Computed values

DFT (r2SCAN) gives MgIn<sub>2</sub>S<sub>4</sub> in P-42m, No. 111 a static dielectric constant of 8.3.
DFT (r2SCAN) gives Li<sub>2</sub>PdO<sub>3</sub> in C2/m, No. 12 a static dielectric constant of 17.4.
DFT (PBEsol) predicts that LaScV<sub>2</sub>O<sub>8</sub> in I-4m2, No. 119 has a static dielectric constant of 23.0.
DFT (PBEsol) predicts that Rb<sub>2</sub>NaLiZn<sub>2</sub>O<sub>4</sub> in Cm, No. 8 has a static dielectric constant of 11.3.
DFT (r2SCAN) gives Ga3ScO6 in R-3 a static dielectric constant of 46.3.
DFT (r2SCAN) predicts that KSe in Cmce, No. 64 has a static dielectric constant of 6.5.
DFT (PBEsol) predicts that In<sub>2</sub>Al<sub>3</sub>N<sub>5</sub> in R3m, No. 160 (remark: doubtful) has a static dielectric constant of 10.5.
DFT (r2SCAN) predicts that RbTe in Pbam, No. 55 (remark: doubtful) has a static dielectric constant of 8.9.
DFT (r2SCAN) gives AlNbO4 in P2/c (+2% biaxial strain in the (100) plane, other dimensions held) a static dielectric constant of 25.4. As measured, unstrained AlNbO4 (C2/m) has a static permittivity of 12 (ceramic, microwave frequency).
DFT (r2SCAN) gives Ba2CaCl6 in P-62m a static dielectric constant of 10.8.
DFT (PBEsol) predicts that InAsO4 in Cmcm has a static dielectric constant of 10.5.
DFT (PBEsol) gives SnSi<sub>5</sub>C<sub>6</sub> in Pmm2, No. 25 (remark: doubtful) a static dielectric constant of 11.2.
DFT (PBEsol) gives NaLiTiF<sub>6</sub> in P312, No. 149 a static dielectric constant of 12.8.
DFT (r2SCAN) gives ZnTiF6 in Fm-3m (+3% biaxial strain in the (001) plane) a static dielectric constant of 11.6.
DFT (r2SCAN) gives YTiNO<sub>2</sub> in I2<sub>1</sub>2<sub>1</sub>2<sub>1</sub>, No. 24 a static dielectric constant of 124.4.
DFT (PBEsol) gives Ba<sub>2</sub>BeN<sub>2</sub> in I4/mmm, No. 139 ([100] axis strained by +1.5%, remaining dimensions unchanged) (remark: doubtful) a static dielectric constant of 50.5.
DFT (PBEsol) gives Y4GaAs5 in Imm2 a static dielectric constant of 12.8.
DFT-LDA predicts that RbKBr<sub>2</sub> in R-3m, No. 166 has a static dielectric constant of 4.9.
DFT (r2SCAN) gives Ag2B2SeTe3 in C2 (+3% biaxial strain in the (001) plane) a static dielectric constant of 11.8.
BLYP predicts that cubic perovskite SrSiO<sub>3</sub> (pressure: 10 GPa) has a static dielectric constant of 21.7. Experimentally, SrSiO3 (C2/c) at ambient pressure has a static permittivity of 7 (approximate value).
DFT (r2SCAN) predicts that Ba3Mg3Sb2AsH3 in R3 has a static dielectric constant of 14.3.
DFT (PBEsol) gives YAlF6 in Fm-3m a static dielectric constant of 5.5.
DFT (PBEsol) gives Si<sub>4</sub>Se<sub>5</sub>SO<sub>2</sub> in C2, No. 5 a static dielectric constant of 7.9.
DFT (PBEsol) gives ZnCd<sub>4</sub>SeTe<sub>4</sub> in Imm2, No. 44 (remark: doubtful) a static dielectric constant of 12.1.
DFT (PBEsol) gives SrPbSe2 in R-3m a static dielectric constant of 25.8.
DFT (PBEsol) gives InVO<sub>4</sub> in Cmcm, No. 63 (biaxial ε<sub>∥</sub> = -0.75%, (100) plane) a static dielectric constant of 9.3.
DFT (PBEsol) predicts that BeZnSi2Sb4 in I-4 (remark: doubtful) has a static dielectric constant of 15.9.
DFT (r2SCAN) gives Fr2NbSeCl5 in I4mm (-3% uniaxial strain along [001]) a static dielectric constant of 6.4.
DFT (PBEsol) predicts that Rb2TeBr4I2 in C2/m has a static dielectric constant of 9.0.
DFT (PBEsol) gives CsLiMgS<sub>2</sub> in C2/m, No. 12 a static dielectric constant of 8.4.
DFT (PBEsol) predicts that LiLuSi2O6 in R-3 has a static dielectric constant of 11.2.
DFT (r2SCAN) gives Ba<sub>2</sub>Sc<sub>2</sub>O<sub>5</sub> in C2/m, No. 12 (in the unit cell of Ba<sub>2</sub>In<sub>2</sub>O<sub>5</sub>) a static dielectric constant of 17.9.